Simulation summary

Q: What does ωB97M-V//PBE0-D3(BJ) give for the gas-phase reaction NbF5(NCMe) → NbF5 + MeCN (NCMe: acetonitrile) (remark: not checked against measurements)?
A: The Gibbs energy of reaction at 500 K and 1 bar is 11 kJ/mol and the Gibbs energy of reaction at 700 K and 1 bar is -18 kJ/mol.

Q: What does ωB97M-V//PBE0-D3(BJ) give for the gas-phase reaction CoMe(CO)4 → CoMe(CO)3 + CO (remark: this method missed its lab check; a ground state's spin is unsure)?
A: The Gibbs energy of reaction at 500 K and 1 bar is 22 kJ/mol and the Gibbs energy of reaction at 700 K and 1 bar is -11 kJ/mol.

Task: estimate the ωB97M-V//PBE0-D3(BJ) result for the gas-phase reaction AlMe2(tBu) → AlHMe2 + Me2C=CH2 (remark: not checked against measurements).
Answer: Gibbs energy of reaction at 500 K and 1 bar 6 kJ/mol and Gibbs energy of reaction at 700 K and 1 bar -28 kJ/mol